SrCa(O2)2 (C2), gap: G0W0 by derived from HSE06, and from the Bethe-Salpeter equation (on r2SCAN's bands, from G0W0's gap), with any spin-orbit correction → first bright exciton energy with spin-orbit correction 5.93 eV
BaMgSnWO6 (R3m, #160) by derived from HSE06, and from the Bethe-Salpeter equation (on r2SCAN's bands, from G0W0's gap), with any spin-orbit correction → first bright exciton energy with spin-orbit correction 3.47 eV
Na3NbO4 (C2/c, #15) by derived from HSE06, and from the Bethe-Salpeter equation (on r2SCAN's bands, from G0W0's gap), with any spin-orbit correction → first bright exciton energy with spin-orbit correction 5.15 eV
HfTi3O8 (P-1, #2) by derived from HSE06, and from the Bethe-Salpeter equation (on r2SCAN's bands, from G0W0's gap), with any spin-orbit correction → first bright exciton energy with spin-orbit correction 3.72 eV